First-principles data

substitutional Mn at a Si site of the coincidence interface joining Si-terminated NiSi2(111) to O-terminated alpha-quartz SiO2(0001), substituting for Si 3.5 Å from the interface plane, one solute atom per 0.88 nm², matched at 7:4 surface cells, rotated by 19.1°, SiO2 strained by 2.4% and 2.4% / r²SCAN (remark: not checked against measurements; an idealized interface, with no sites tried inside the SiO2; the partner has distorted) / E_seg relative to a substitutional site in bulk NiSi2 (negative if bound) 0.54 eV